DFT results

crystal & method & Nb height above the topmost atoms of the clean surface [Å] & shift of Nb from its lattice site [Å] & d$_{min}$(Nb–Pt) [Å] & net Bader charge of Nb [e] & Δr$_{max}$ (host atoms) [Å] \\
\hline
Nb in place of one Pt atom 2.3 Å below the Pt(111) surface & rev-vdW-DF2 & -2.19 & 0.12 & 2.72 & 1.67 & 0.06 \\